Calculated properties

| crystal | symmetry | system | functional | MLIP-BTE average phonon linewidth normalized by frequency at 300 K [%] |
|---|---|---|---|---|
| Cs2CdGeTe4 | No. 15 | temperature: 300 | Boltzmann equation in PET-MAD, on a structure that the potential relaxed and DFT didn't | 8.75 |
| Tl2Pb2O3 | P21/c | temperature: 300 | Boltzmann equation in PET-MAD, on a structure that the potential relaxed and DFT didn't | 10.00 |